DFT results

According to r2SCAN, the (021) facet of CInZr3 in Cmcm, #63 has a surface energy of 1.86 J/m2.
At the r2SCAN level, antiperovskite NNd3Tl (remark: 4f levels left out) shows a calculated band gap of 0.00 eV.
According to B3LYP, ordered In0.4375Ga1.5625O3 in Cm, #8 (non-spin-polarized) has a volume of 12.1 Å³/atom.
At the r2SCAN level, O4SiZn2-IV (remark: with most of the surface rearranged) shows an elongation of the equilibrium shape of 1.18, a flatness of the equilibrium shape of 1.24, a share of the equilibrium shape on its main form of face of 30 %, a mean surface energy of the equilibrium shape of 0.94 J/m², a formation energy of a 5 nm particle of -2.127 eV per atom and a sphericity of the equilibrium shape of 0.892.
At the r2SCAN level, the (11-20) facet of Ag24BrF7S8 in R3, #146 shows a surface energy of 0.25 J/m2.
At the r2SCAN+rVV10 level, Se in R-3, #148 shows a formation energy of 0.02 eV/atom. As measured, Se (amorphous) has a formation enthalpy of 1.2 kcal/mol (298 K, glassy).
At the r2SCAN level, Fe6Ga6Y in Immm, #71 shows a volume of 14.2 Å³/atom.
According to r2SCAN, AlCuNi in Cmcm, #63 has a root-mean-square Fermi velocity of 7.85 10⁵ m/s, a plasma frequency along a of 7.19 eV, a plasma frequency along b of 4.97 eV and a plasma frequency along c of 5.74 eV.
At the r2SCAN+rVV10, without spin-orbit coupling, over all directions level, CaLaMgTaO6 in P21 shows an electron effective mass of 2.88 m_e.
At the r2SCAN level, FeNiV6 in Pm-3, #200 shows a volume of 12.4 Å³/atom.
At the r2SCAN level, CaO4Rh2 in Pnma, #62 shows a formation energy of -1.66 eV/atom.
According to r2SCAN, thiospinel CuS4Zr2 has a shear modulus of 34 GPa and a Young's modulus of 91 GPa.
At the HSE06 level, ordered Ge0.5Si0.5S2 in I-4, #82 shows a calculated band gap of 3.48 eV.
According to r2SCAN+rVV10, GaLuO3 in P63cm, #185 has an electrons' distance to the next band at their edge of 1.31 eV, a holes' least distance to the next band, among the states near their edge of 0.00 eV, a hole mass in the lightest direction of 4.56 mₑ, a hole mass in the heaviest direction of 7.23 mₑ, a distance from the holes' edge to the other spin's of 0.00 eV and a holes' distance to the next band at their edge of 0.01 eV.
At the HSE06 level, I6Li2Sn in P-31m, #162 shows a calculated least direct gap of 1.53 eV.
According to r2SCAN, Ti3WMo2B4 in Pm has a formation energy of -0.70 eV/atom.